Simulation summary

orthorhombic ordered CdS0.5Se0.5 in #24, +1% biaxial strain parallel to (001); PBEsol; electron effective mass 0.08 m_e
orthorhombic thallium scandium titanium sulfide (TlScTi2S6) in #25; PBEsol; mass density 4.225 g/cm³; mean nearest-neighbour (NN) spacing 2.402 Å; lattice constant a 3.814 Å; b-axis length 9.191 Å; cell parameter along the c axis 6.026 Å; average Sc-site bond length (4 nearest neighbors) 2.680 Å